compound	space group	theory	remark	result
1L-CF/1L-PbBi₂Te₄	-	r²SCAN+rVV10 with HSE06 band edges	this method failed a lab check: barrier for holes	valence band step from the top layer to the bottom layer 3.32 eV
Ag(001) deposited on Ti-terminated 211 MAX-structured Ti₂SC(0001)	-	r²SCAN+rVV10	-	interfacial work of separation 3.28 J/m2; work of adhesion (capped at twice the metal surface energy) 2.59 J/m2; θc 0 °; equilibrium interface separation deq 2.31 angstrom
a-ZrO₂–NbV interface	-	r²SCAN with HSE06 band edges	a learned potential made the glass; doubtful	EF − Ev at the interface 4.04 eV
LaOS(201)/TiO₂(100) [P4₂/mnm] stack	-	r²SCAN+rVV10 with HSE06 band edges	-	valence band step from the substrate to the film 2.06 eV; conduction band step from the substrate to the film 1.20 eV
P4mm BaTiO3(110) on F-43m BeS(110)	-	r²SCAN+rVV10 with HSE06 band edges	-	valence band step from the substrate to the film -1.77 eV; conduction band step from the substrate to the film -2.56 eV
I4/mcm Nb5Ge3(101) on Pna21 ZnGeN2(010)	-	r²SCAN+rVV10 with HSE06 band edges	this method failed a lab check: a barrier's change between two metals on one substrate	Ec − EF at the interface 0.901 eV; EF − Ev at the interface 2.36 eV
Sm₂O₂Te(103) on a GaAs(110) substrate	-	r²SCAN+rVV10	-	interfacial work of separation 0.585 J/m2; shortest nearest-neighbor distance across the interface 2.00 angstrom; interfacial dipole energy -0.920 eV
In0.125Ga0.875As/Al0.5625Ga0.4375As0.8125P0.1875 on GaAs(001)	-	HSE06 + spin-orbit coupling	-	conduction band step from the first layer to the second layer 0.394 eV; valence band step from the second layer to the first layer 0.436 eV; calculated Eg(first layer) 1.09 eV; calculated Eg(second layer) 1.92 eV
SrZnO₂(001) on an InGaO₃(101̄0) substrate, coincidence cell 2	-	r²SCAN+rVV10	-	interfacial work of separation 1.73 J/m2; shortest nearest-neighbor distance across the interface 1.84 angstrom; interfacial dipole energy -0.542 eV
XeF₃(101̄)/BaF₂(111) stack	-	r²SCAN+rVV10 with HSE06 band edges	-	valence band step from the substrate to the film -0.00795 eV; conduction band step from the substrate to the film -4.61 eV
Os(0001) on LaAlO3(11−20) (rhombohedral perovskite structure)	-	r²SCAN+rVV10	this method failed a lab check: a work of adhesion's change between two substrates	interfacial work of separation 1.51 J/m2; work of adhesion (capped at twice the metal surface energy) 1.51 J/m2; θc 126 °
TiGe₂(010) on a LaNi₂(111) substrate	-	r²SCAN+rVV10	-	shortest nearest-neighbor distance across the interface 2.35 angstrom; contact potential difference V_CPD 1.24 eV
Fm-3m Cu(111) on P63/mmc Al5C3N(0001)	-	r²SCAN+rVV10	-	shortest nearest-neighbor distance across the interface 2.32 angstrom; interfacial dipole energy 1.65 eV
Sb₂Se₃(100) on a RuS₂(100) substrate	-	r²SCAN+rVV10	-	interfacial work of separation 0.816 J/m2; shortest nearest-neighbor distance across the interface 2.54 angstrom; interfacial dipole energy 0.128 eV
I-42d CuGaS2(101) on P63mc ZnO(11-20)	-	r²SCAN+rVV10 with HSE06 band edges	-	valence band step from the substrate to the film 1.64 eV; conduction band step from the substrate to the film 1.31 eV
KF(100) on a cubic C(100) substrate, coincidence cell 3	-	r²SCAN+rVV10	-	interfacial work of separation 0.272 J/m2; shortest nearest-neighbor distance across the interface 3.13 angstrom; interfacial dipole energy -0.471 eV
CsF(100)/CaAgAs(101̄0) stack	-	r²SCAN+rVV10 with HSE06 band edges	-	valence band step from the substrate to the film -5.65 eV
CrSb(0001)/rhombohedral Al₂O₃(0001)	-	r²SCAN+rVV10 with HSE06 band edges	this method failed a lab check: a barrier's change between two metals on one substrate	Ec − EF at the interface 3.87 eV; EF − Ev at the interface 4.32 eV
TaHfSe₄	C2/m, No. 12	r²SCAN+rVV10	-	compression modulus 40 GPa
1L-HfSSe/1L-PtTe₂	-	r²SCAN+rVV10 with HSE06 band edges	unreliable, as it has next to no gap	conduction band step from the bottom layer to the top layer -0.633 eV
Ti(0001) deposited on rock salt-structured KBr(001)	-	r²SCAN+rVV10	-	equilibrium interface separation deq 2.22 angstrom
P4/nmm CaHCl(001) on Fd-3m Si(100)	-	r²SCAN+rVV10 with HSE06 band edges	-	valence band step from the substrate to the film -1.31 eV; conduction band step from the substrate to the film 2.49 eV
P-31m Ta2N(11-2-1) on P-3m1 SrMg2N2(10-11)	-	r²SCAN+rVV10	-	shortest nearest-neighbor distance across the interface 2.08 angstrom; interfacial dipole energy 2.99 eV
BN on MoO3	-	r²SCAN+rVV10 with HSE06 band edges	unreliable, as it has next to no gap	conduction band step from the bottom layer to the top layer 4.48 eV
Ru/AlAs(001) stack	-	r²SCAN with HSE06 band edges	this method failed a lab check: a barrier's change between two contacts on one III–V crystal; this method failed a lab check: a barrier's change between two nitrides or other such compounds on Si or Ge	Ec − EF at the interface 0.732 eV; EF − Ev at the interface 1.26 eV
Hf₃AlN(001) on a Ta(110) substrate	-	r²SCAN+rVV10	-	interfacial work of separation 3.85 J/m2; shortest nearest-neighbor distance across the interface 2.64 angstrom; contact potential difference V_CPD -1.01 eV
HfTe₂(0001) on a CaMg₂Bi₂(0001) substrate	-	r²SCAN+rVV10	-	shortest nearest-neighbor distance across the interface 3.06 angstrom; interfacial dipole energy 1.05 eV
Y₃SbO₇	Cmcm, No. 63	r2SCAN	-	net magnetic moment μ 0.00 Bohr magnetons per atom
CaTe(100)/BaSnO₃(110) stack, coincidence cell 2	-	r²SCAN+rVV10 with HSE06 band edges	-	valence band step from the substrate to the film 2.71 eV; conduction band step from the substrate to the film 2.15 eV
Bi₂Te₃(0001) on a TeO₂(110) substrate	-	r²SCAN+rVV10	-	interfacial work of separation 0.176 J/m2; shortest nearest-neighbor distance across the interface 3.47 angstrom; interfacial dipole energy -0.100 eV
rhombohedral CuAlO₂(011̄2)/InN(112̄0) stack	-	r²SCAN+rVV10 with HSE06 band edges	-	valence band step from the substrate to the film 0.346 eV; conduction band step from the substrate to the film 3.16 eV
CaMnO₃(001)/cubic HfO₂(110) stack, coincidence cell 2	-	r²SCAN+rVV10 with HSE06 band edges	-	valence band step from the substrate to the film -1.52 eV; conduction band step from the substrate to the film -5.04 eV